| Crystal | System | Method | Remark | Result |
|---|---|---|---|---|
| hydroxylated monoclinic HfO2(001), with 7.6 bridging OH per nm² | reaction O-H* + O-Hf(NEtMe)3* → (O)2Hf(NEtMe)2* + HNEtMe (later ligand exchange; following O-H* + Hf(NEtMe)4 → O-Hf(NEtMe)3* + HNEtMe; the grafted Hf is bonded to two O and one OH of the surface), 1.06 nm² cell | rev-vdW-DF2//r2SCAN+rVV10 | not checked against measurements | reaction energy to the separated products 0.34 eV; overall reaction energy to separated products, best site found 0.27 eV; surface reaction energy excluding product desorption -0.76 eV; desorption energy of the gas-phase product 1.10 eV |
| gas-phase abstraction TaH3Cp2 + H → TaH2Cp2 + H2 | - | ωB97M-V//ωB97X-D3(BJ) | - | Eckart tunnelling factor κ at 100 °C for the highest TS 1; Eckart tunnelling factor κ at 200 °C for the highest TS 1; Eckart tunnelling factor κ at 300 °C for the highest TS 1; Eckart tunnelling factor κ at 400 °C for the highest TS 1 |